Calculations on the (0001) surface of Y6TeO12 (space group R-3) (atoms: as cut) with r2SCAN+rVV10 yield a semi-local DFT ionization potential (IP) of 6.83 eV and an electron affinity (semilocal DFT) of 3.16 eV.
Calculations on FeAl3Si2 (space group Pbcn) with r2SCAN yield an elastic shear modulus of 89 GPa and a Young's modulus of 216 GPa.